Calculated properties

| crystal | space group | system | functional | remark | low-frequency dielectric constant | observed |
|---|---|---|---|---|---|---|
| wurtzite InP | P63mc | -1.6% (11-20) biaxial strain | PBEsol | doubtful | 14 | unstrained InP (zincblende, F-43m): static permittivity = 12.1 |
| Mg2SiO4 | Fd-3m | +1% biaxial strain in the (110) plane | r2SCAN+D4 | - | 8 | unstrained Mg2SiO4 (forsterite, Pnma): static permittivity = 6.2 (at 1 MHz) |
| Ba2SnPbO6 | C2/m | - | r²SCAN | doubtful | 22 | - |
| La2LuAlO6 | P21/c | lattice fixed to that of La2LuScO6 | PBEsol | - | 37 | - |